Computed values

Task: estimate the r²SCAN+rVV10 result for a vacuum-separated HfO<sub>2</sub> (001) slab containing 8 cation planes and constructed from the nonpolar orthorhombic structure (space group Pbcn) (indexed on a 4.9 × 5.7 × 5.2 Å cell, bare) (remark: not checked against measurements).
Answer: eff. coordination no., cation layer 1 from the surface, avg. of both faces 4.6, eff. coordination no., cation layer 2 from the surface, avg. of both faces 5.9, eff. coordination no., cation layer 3 from the surface, avg. of both faces 5.9 and eff. coordination no., cation layer 4 from the surface, avg. of both faces 5.9

Task: estimate the ωB97M(2) with measured sublimation enthalpies and rev-vdW-DF2's formation energy of the solid result for the reaction Ni(CH2CHCH2)Cp(g) + 2 SiH3CH3(g) → NiSi2(s) + 5 C2H2(g) + 6 H2(g) (remark: the same calculation in ωB97M-V missed its lab check).
Answer: ΔH_298K for the reaction 10.84 eV

Task: estimate the HSE06 result for Fe<sub>i</sub> in diamond cubic silicon (Fd-3m, #227) (in the lowest form on its migration path) (remark: the same calculation in r2SCAN missed its lab check).
Answer: principal value of the isotropic elastic dipole tensor, P, for q = 0 (positive = expansive) 0.7 eV

Task: estimate the r²SCAN on r²SCAN+rVV10 geometries result for a surface Cu atom (bonded to H and 9 Cu, and to Si of the adsorbate; 0.1 Å above the adsorbate-free surface's top heavy atom; one of 2 alike) beside intact adsorbed SiH3(NiPr2) on uncovered (111) face of copper (coverage 1.14 per nm²) (remark: at best metastable, as a reacted form is lower).
Answer: ground-state partial charge on Cu from Bader analysis -0.01 e, final-state partial charge on Cu from Bader analysis, including the charge of the core hole 0.50 e and initial-state ΔBE(Cu 2p3/2) range across like atoms (max − min) 0.11 eV

Task: estimate the r²SCAN+rVV10 result for ZrO<sub>2</sub> (Pca2₁) (clamped to the polar phase's (111) plane at -1% biaxial strain, in its own lowest orientation).
Answer: average AIM (Bader) charge of Zr 2.69 e and average AIM (Bader) charge of O -1.34 e

Task: estimate the PBEsol result for ZB GaN containing hafnium dopants on 12.5% of cation sites and compensating cation vacancies at a site fraction of 4.17% (stress-free, one quasi-random Ga40Hf6N48 cell) (remark: not checked against measurements).
Answer: energy relative to the wurtzite-type (B4) structure 41.7 meV per formula unit

Task: estimate the HSE06 result for LiPt<sub>7</sub> (Fm-3m, #225) (remark: not checked against measurements; this method has a lower state, which isn't used).
Answer: ballistic-limit conductance per cross-sectional area, current crossing the (001) plane 1.24 ×10¹⁵ S/m², ballistic-limit conductance per cross-sectional area, current crossing the (110) plane 1.24 ×10¹⁵ S/m², ballistic-limit conductance per cross-sectional area, current crossing the (111) plane 1.17 ×10¹⁵ S/m² and ballistic conductance per area, mean over all planes 1.24 ×10¹⁵ S/m²

Task: estimate the rev-vdW-DF2 result for HCOOH* dissociation into HCO* and OH* on Cl-precovered Mo(110) (5.3 Cl/nm²) (1.12 nm² cell) (remark: this method missed its lab check on clean surfaces' barriers; the layer rearranges into a higher form than its reference, and a lower one may exist).
Answer: activation barrier relative to the adsorbed reactant 0.28 eV, E<sub>a</sub> of the reverse step, with the products adsorbed apart as the reference 1.68 eV and coverage-induced shift of the transition-state energy from its clean-surface value, both relative to the gas phase 0.70 eV

Q: What does r²SCAN+rVV10//rev-vdW-DF2 give for the surface reaction CH<sub>3</sub>C(CH)CH<sub>3</sub>_ads → CH<sub>3</sub>C(C)CH<sub>3</sub>_ads + H_ads on CoAl(110), Al/Co termination (remark: the same calculation in rev-vdW-DF2 missed its lab check; the slab's lower magnetic state isn't used)?
A: The activation barrier relative to the adsorbed reactant is 0.06 eV.

Q: What does HSE06 + Boltzmann transport with a constant mean free path give for Y2Pt (Pnma) (r2SCAN structure, axes b < a < c) (remark: the same calculation in r2SCAN missed its lab check; so anisotropic that a polycrystal's value can lie far from the mean)?
A: The low-field ordinary Hall constant at 295 K for a field applied along the a direction (positive if hole-like) is -0.707 ×10⁻¹⁰ m³/C, the normal Hall coefficient at 295 K (low field along b, negative for n-type conduction) is -3.78 ×10⁻¹⁰ m³/C, the ordinary Hall coefficient R<sub>0</sub> in the low-field limit (T = 295 K, H ∥ c, negative for electrons) is 4.01 ×10⁻¹⁰ m³/C and the ordinary ⟨R<sub>H</sub>⟩ (295 K, B → 0, orientation average) is -0.160 ×10⁻¹⁰ m³/C.

Q: What does PBEsol give for the Σ9 (221)[1-10] symmetric tilt grain boundary in rock-salt MgO (remark: not checked against measurements)?
A: The grain boundary formation energy is 2.165 J m-2.

Q: What does DD-PBE0 give for oxygen vacancy in amorphous In–Ga–Zn–O (In:Ga:Zn = 5:1:6) (mean over samples, Fermi level at the conduction band minimum, against ½O2) (remark: a learned potential made the glass; not checked against measurements)?
A: The E<sub>f</sub> + E<sub>m</sub> (lowest formation energy, long-range migration barrier), q = +2 is 3.62 eV.

Task: estimate the r2SCAN result for an O atom (bonded to 2 In, 1 Ga and 1 Zn; 2.72 Å from the defect) at an O vacancy holding two H (charge 0; as two H on metals; the missing O was bonded to 1 Ga and 3 Zn; nearest metals Zn at 1.7 Å, Zn at 1.9 Å, Zn at 2.5 Å, Ga at 3.1 Å and In at 3.4 Å) in amorphous InGaZnO<sub>4</sub> (remark: such values missed their lab check; a learned potential made the glass).
Answer: ¹⁷O C_Q 2.30 MHz and EFG tensor asymmetry 0.57

Q: What does r2SCAN give for brittle cleavage on a (111) plane containing an interstitial oxygen layer in Al (aluminum) (Fm-3m, #225) (3.63 O per nm² or 1 per 4 primitive cells of the plane, neutral cell, cut between atomic planes 2.30 Å apart)?
A: The unrelaxed separation energy at an opening displacement of 2.2 Å is 1.187 J m-2 and the unrelaxed W<sub>sep</sub> at large separation is 1.328 J m-2.

Task: estimate the r²SCAN+rVV10 result for the reaction 1/2 F2(g) → F(surface) on initially bare NiSi(010), in the setting Pnma, whose b is the shortest axis, after adsorbing 14.2 F per nm² (1.13 nm² cell) (remark: not checked against measurements; a rebuilt layer, which a real surface needn't reach; the starting surface has a lower form).
Answer: integral reaction energy at this coverage, averaged from zero coverage -4.25 eV and average reaction energy from 10.6 per nm² to this coverage -4.17 eV

Task: estimate the dielectric-dependent range-separated hybrid r²SCAN result for an adatom of Zr on free-standing monolayer 2H-MoS2 (remark: a further charge may be stable).
Answer: favoured charge state q for E<sub>F</sub> in the middle of the gap 1 e, maximum stable charge state 2 e and minimum stable charge state -1 e

Task: estimate the rev-vdW-DF2 result for the elementary step Ru(acac)2* → Ru(CH<sub>3</sub>C(O)CHC(CH<sub>2</sub>)O)(acac)* + H* over Ru(10-15) (acac: acetylacetonate) (remark: this method puts whole depositions too far uphill).
Answer: reaction energy with each species adsorbed separately -0.70 eV

Q: What does r²SCAN on r²SCAN+rVV10 geometries give for the reaction Si-O + NH3 → Si-NH2 + H-O of one molecule with one Si-O bond in hydrogen-free a-SiOC containing 9 at.% carbon (Si<sub>42</sub>C<sub>10</sub>O<sub>64</sub> cell) (at one 1.67 Å bond picked for a low transition state, with the attacked Si bonded to 4 O, and the leaving O to 2 Si at an angle of 158° to the bond) (remark: barely checked against measurements; the glass is a bond-switching model; probably about 0.2 eV too low, to judge by coupled cluster on molecules)?
A: The relative TS energy ΔE<sub>TS</sub> (w.r.t. the gas-phase reactant and guest-free glass) is -0.21 eV.

Q: What does DD-RSH-CAM give for Al on Sn's site in rutile SnO2 (P42/mnm) (remark: the carriers may be the host's own; a charge may not be stable; the host's gap may be too wide; this method missed its lab check)?
A: The (2+/0) defect level above the top of the valence band is 1.49 eV and the (2+/0) defect level below the bottom of the conduction band is 2.65 eV.

Q: What does PBE0-D3(BJ) on r²SCAN+rVV10 geometries give for the reaction Si-H + H2 → Si-H + H2 of one molecule with one Si-H bond in hydrogenated amorphous silicon, with 10% H (modelled as H12Si108) (at one 1.5 Å bond picked for a low product, with the attacked Si bonded to 1 H and 3 Si, and the leaving H to 1 Si) (remark: the same calculation in r2SCAN+rVV10 missed its lab check on reaction energies; a learned potential made the glass; some cells of the glass have a lower form; an exchange, so it measures only a rearrangement of the glass; counted from a lower form of the glass)?
A: The reaction energy ΔE (from the isolated molecule and bare glass, byproduct released as gas, negative if favorable) is 0.00 eV.

Q: What does r²SCAN+rVV10 give for the reaction MoCl5 → MoCl5* (between the inhibitors) at a full inhibitor layer of methanethiol (bound by MeSH → CH3S* + ½ H2; 6.2 per nm²), less one molecule per cell, on clean TiN(100) (1.78 nm² cell) (remark: not checked against measurements; the top may be a constrained point on the way into the layer)?
A: The ΔE‡ relative to the separated reactants is -1.51 eV.

Task: estimate the PBEsol result for Al:Hf<sub>0.5</sub>Zr<sub>0.5</sub>O<sub>2</sub> in the antipolar Pbca phase, 6.25 cation% Al, with compensating V_O on 1.56% of O sites (clamped to the polar phase's (001) plane at 0% biaxial strain, in its own lowest orientation, one quasi-random Hf15Zr15Al2O63 cell) (remark: not checked against measurements).
Answer: short lattice constant of the pseudocubic cell 4.995 Å, intermediate pseudocubic lattice parameter 5.014 Å and max(a<sub>pc</sub>, b<sub>pc</sub>, c<sub>pc</sub>) 5.230 Å

Task: estimate the PBE0-D3(BJ)//ωB97X-D3(BJ) result for the reactant complex of the gas-phase reaction Ru(C2H5)Cp(CO) + B(OH)(OSiH3)2 → RuH(OB(OSiH3)2)(C2H5)Cp(CO) (singlet; second reactant: a molecular model of boron's hydroxyl; surface modeled: silica) (remark: not checked against measurements).
Answer: enthalpy change from the free reactants at 298 K -32.4 kJ mol⁻¹

Task: estimate the HSE06 result for a nearest-neighbor F<sub>C</sub>–P<sub>Si</sub> pair in 4H-silicon carbide (4H polytype, charge +1, spin 1/2, on the hexagonal site of Si and the quasi-cubic site of C, about C1 symmetry, nucleus: Si with 3 C at 1.86 to 1.88 Å, with the most spin) (remark: the isotropic part lacks core polarization).
Answer: smallest-magnitude principal value of the ²⁹Si hyperfine tensor -360 MHz, median-magnitude eigenvalue of A(²⁹Si) -362 MHz and ²⁹Si principal hyperfine coupling constant of largest magnitude -541 MHz

Task: estimate the PBE0-D3(BJ) result for gaseous PtI4 (remark: a species has a lower, rearranged form).
Answer: E(triplet) − E(singlet) 13.2 kJ mol⁻¹

Task: estimate the r²SCAN+rVV10 result for a 3-atom Ir cluster on Ta(110) (lowest heaped or upright form).
Answer: smallest Ir-Ir separation within the cluster 2.39 Å, min. distance to a surface tantalum atom 2.43 Å, total Bader charge of the cluster -2.55 e, Hirshfeld net spin population N↑ − N↓ of the cluster 0.6 μB and cluster–support adhesion energy, E<sub>adh</sub> (gas-phase cluster fixed in the adsorbed geometry as reference, positive for binding) 13.59 eV

Q: What does r2SCAN give for the Σ7 (321)[-111] symmetric tilt grain boundary in rock-salt TaC?
A: The nearest-neighbor C-C distance (shortest) is 1.41 Å, the d<sub>min</sub>(C-Ta) is 2.07 Å and the nearest-neighbor Ta-Ta distance (shortest) is 2.81 Å.

Task: estimate the scalar-relativistic Hartree-Fock result for an isolated neutral Cr–Rh atom pair (lowest electronic state found, head-on collision, by centre-of-mass energy) (remark: not checked against measurements).
Answer: minimum internuclear distance at a collision energy of 3000 eV 0.4161 Å

Q: What does LAK on r²SCAN geometries give for 4H-SiC (P63mc) at a substitutional As doping level of 7.6×10²⁰/cm³ (1.56% of C lattice sites) (periodic array of neutral dopants, site beside 4 Si (hexagonal), at the undoped r2SCAN lattice, site symmetry 3m, no spin-orbit coupling) (remark: not checked against measurements; another form is close in energy, and other methods may prefer it)?
A: The energy shift on doping of the lowest component of the split conduction band minimum is -0.332 eV, the spectral weight of the lowest level of the split conduction band edge is 25 %, the energy of the second-lowest split conduction-band-edge level in the doped crystal relative to the undoped edge is -0.013 eV and the spectral weight of the first excited sublevel of the split conduction band minimum (CBM) is 73 %.

Task: estimate the r²SCAN + a Boltzmann size-effect model result for ε-Cu3Sn (Pmmn) ((101) top surface, current along [010], single crystal with fully diffuse surfaces, with the a axis shorter than b) (remark: not checked against measurements; its bulk resistivity comes from a calculation that missed its lab check).
Answer: thin-film resistivity at 295 K and 5 nm thickness 15.0 uOhm cm, thin-film resistivity at 295 K and 10 nm thickness 10.8 uOhm cm and thin-film resistivity at 295 K and 20 nm thickness 8.48 uOhm cm

Task: estimate the HSE06 (relaxed in HSE06) result for nitrogen incorporated in place of oxygen in an amorphous In-Zn-O network (In-to-Zn ratio of 5 to 1) (at an O site originally bonded to Zn at 1.86 Å, Zn at 1.98 Å, In at 2.04 Å, Fermi level at the conduction band minimum, against ½N2 and ½O2) (remark: a learned potential made the glass; not checked against measurements, and a related check on crystals missed; one site in one model).
Answer: E<sub>form</sub>, charge state +1 4.75 eV, E<sub>form</sub>, charge state 0 4.39 eV and E<sub>form</sub>, charge state -1 4.74 eV

Task: estimate the transition-state theory on rev-vdW-DF2//r²SCAN+rVV10 (no better than guessing on published processes) result for the initial uptake of bis(ethylcyclopentadienyl)ruthenium after the inhibitor butylphosphonic acid (100 Pa; a full layer wherever it stays) on model native CuO_x surface (Cu<sub>2</sub>O(100), 5.6 bridge-bonded OH per nm²) relative to a model SiOCH surface (methylated amorphous SiO<sub>2</sub>, 2.8 Si-CH<sub>3</sub> and 1.4 OH per nm²) (precursor at 10 Pa) (remark: this method missed its lab check on sticking probabilities; first steps on ideal surfaces, not a film's selectivity; one patch of a glass that a learned potential made; the slab may have a lower form; this approach missed its lab check on selectivity; uptake on oxidised Cu is rough).
Answer: lg of the uptake rate on surface-oxidised Cu relative to that on SiOCH, at 150 °C -80.5, lg of the uptake rate on surface-oxidised Cu relative to that on SiOCH, at 250 °C -65.2 and lg of the uptake rate on surface-oxidised Cu relative to that on SiOCH, at 350 °C -54.6